Crystal  Symmetry  System  Method  Remark  Result  experiment
Ga₂MgSc₂  P4/mbm  H in an interstitial position  r²SCAN  -  H binding energy (one added atom) 0.53 eV; ΔV on adding one H atom -2.1 Å³; change in total cell magnetisation on addition of one hydrogen atom 0.00 Bohr magnetons  -
AuSb  Fm-3m  -  r2SCAN+rVV10  -  mean atomic volume 22.8 Å3/atom  -
Mg₆SSe₅  C2/m  -  r²SCAN  -  shear modulus G 48 GPa; tensile modulus 116 GPa  -
Sc5Ga2Te2  Cmce  -  r²SCAN  -  calculated E_g 0.00 eV  -
Ga₃N₂₀O₅₆Re  P1  -  r2SCAN+rVV10  the magnetic order is undecided  net spin moment 0.02 μB/atom  -
BeK₂SnTe₄  I-42m  -  r2SCAN+rVV10  -  mean atomic volume 31.7 Å3/atom  -
Sc3Ir4Zn  P4/mmm  -  r²SCAN  -  crystallographic density D_x 12.76 g/cm3; E_hull (compound itself excluded from the hull) 3 meV/atom; cohesive energy of the solid 6.17 eV per atom; electronic DOS g(E_F) 0.26 per eV per atom  -
La₄O₉Sr₃  R3  -  HSE06  -  ΔE_f -3.13 eV per atom  -
KLaAu2Sb2  P-3m1  -  r²SCAN  -  net spin moment 0.00 μB/atom  -
orthorhombic LaInO3  Pnma  (121) surface  r²SCAN  -  E_ad (intact H₂, r2SCAN) -0.13 eV  -
CdNiZr  P-62m  -  r²SCAN  -  net spin moment 0.00 μB/atom  -
MgMo₂O₅  Cmcm  -  r2SCAN+U  -  surface V_O formation energy 4.02 eV  -
Al₄MnPd₂  R-3m  elements: Al and Mn  r²SCAN  -  ΔE for the lowest-energy Al↔Mn site swap 1.30 eV  -
Al₁₆Pd₇Zr₆  Fm-3m  -  r²SCAN  -  mean atomic volume 16.3 Å3/atom  -
Ba2AuScO4  P4/mmm  -  a search for surface states (r2SCAN)  may differ on a face or cut of like energy  calculated extent of unoccupied surface states into the band gap 0.00 eV; calculated intrusion of filled surface bands into the bulk gap 0.55 eV; calculated energy range of the band gap covered by surface states 0.55 eV  -
alpha-cristobalite O₂Si  -  -  r2SCAN+rVV10  -  crystallographic density D_x 2.47 g/cm3; E_hull (compound itself excluded from the hull) 16 meV/atom; cohesive energy of the solid 6.54 eV per atom  density 2.3 g/cm³ (cristobalite, listed as specific gravity), cohesive energy 6.377 eV per atom (α-cristobalite, 0 K)
CoGeTm  Pnma  (101) surface plane, no spin  PBEsol  -  electron work function 3.15 eV  -
As₂₅Ga₂₇N₂  P1  -  r²SCAN  -  E_hull (compound itself excluded from the hull) 54 meV/atom  -
beta-Sn  I41/amd  (100) surface  r²SCAN  -  electron work function 4.19 eV  work function 4.4 eV ((100) face)
C15 Cu₂Mg  -  (111) surface plane  r²SCAN  on the Mg side of (111), O next to Mg, H to Cu  dissociation barrier of adsorbed H₂O (r2SCAN) 0.57 eV; E_TS for H₂O dissociation in r2SCAN -0.192 eV  -
As₂Mg₂Sr  P-3m1  (10-11) surface plane  r2SCAN+rVV10  -  IP 3.96 eV  -
NaAlTe2  I-42d  -  HSE06  -  calculated minimum vertical gap between the valence and conduction bands 3.08 eV; calculated electronic band gap E_g with SOC included 2.90 eV  -
Pd₂SrZn₉  I4₁/amd  -  r²SCAN  -  crystallographic density D_x 7.58 g/cm3; E_hull (compound itself excluded from the hull) 6 meV/atom; cohesive energy of the solid 2.30 eV per atom; electronic DOS g(E_F) 0.49 per eV per atom  -
La₂MgO₂Se₂  P-4m2  -  an estimate of Ce³⁺'s light (r2SCAN+U ΔSCF and a learned potential's force constants, scaled to measurement)  -  estimated E_em (Ce³⁺, 5d→4f) 2.47 eV  -